First-principles data

SrCu2 (Fd-3m, cubic) / PBEsol (remark: doubtful) / polarization-averaged intraband plasma energy 2.592 eV